First-principles data

monoclinic Nb11Mo [C2/m, no. 12] by HSE03 => electronic density of states near the Fermi level (within about 0.4 eV) 1.202 states/eV per atom
tetragonal Fe2CoPt2Ni3 [P4mm, no. 99] by r2SCAN => electronic density of states near the Fermi level (within about 0.4 eV) 0.627 states/eV per atom, spin polarisation in the vicinity of the Fermi level -50.75 %, max. atomic spin moment m_s 3.304 μ_B
rhombohedral Y3Pd2Al7 [R-3m, no. 166], Si-for-Al substitution (6-fold site), 3.57% Si doping by HSE06 => electronic density of states near the Fermi level (within about 0.4 eV) 0.386 states/eV per atom
hexagonal Sb2Te, Nb-for-Sb substitution (site 3 of 3), substituted fraction x = 1/24 by HSE06 => electronic density of states near the Fermi level (within about 0.4 eV) 0.212 states/eV per atom
orthorhombic Ir2Si [Pnma, no. 62], Cu-for-Si substitution, substituted fraction x = 1/8 by HSE06 => electronic density of states near the Fermi level (within about 0.4 eV) 0.327 states/eV per atom
La9In3N2 [P-3m1] by PBEsol => electronic density of states near the Fermi level (within about 0.4 eV) 0.900 states/eV per atom
orthorhombic Y3AlN [Cmcm, no. 63] by r2SCAN => electronic density of states near the Fermi level (within about 0.4 eV) 0.673 states/eV per atom
hexagonal La6CuAuAl6Si4 [P-62m, no. 189] by r2SCAN => electronic density of states near the Fermi level (within about 0.4 eV) 0.441 states/eV per atom, E_mix (ref. La3CuAl3Si2 and La3AuAl3Si2, both P-62m) -1.646 meV per atom
rhombohedral Sc7BCl12 [R-3, no. 148], Ti-for-Sc substitution (next to 6 Cl), substituted fraction x = 1/14 by r2SCAN+D3(BJ)-ATM (remark: doubtful: the cells may be in different spin or electronic states, so their differences needn't come from the stated change) => electronic density of states near the Fermi level (within about 0.4 eV) 0.353 states/eV per atom, spin polarisation in the vicinity of the Fermi level -5.58 %, M_tot per cell 1.285 μ_B
monoclinic Fe2PtPd [P2/m, no. 10] by HSE06 (remark: doubtful: the cells may differ in a second way, such as a distortion that only some of them made, so their differences needn't come from the stated change) => electronic density of states near the Fermi level (within about 0.4 eV) 0.267 states/eV per atom, spin polarisation in the vicinity of the Fermi level -34.42 %
rhombohedral Ti3InS6 [R-3, no. 148] by r2SCAN+rVV10 (remark: doubtful) => electronic density of states near the Fermi level (within about 0.4 eV) 0.445 states/eV per atom
MoAl4 [Cm], Fe substituting for Al (site 2 of 7), 1 in 24 by PBEsol => electronic density of states near the Fermi level (within about 0.4 eV) 0.389 states/eV per atom, spin polarisation in the vicinity of the Fermi level 2.93 %, M_tot per cell 3.249 μ_B, max. atomic spin moment m_s 2.655 μ_B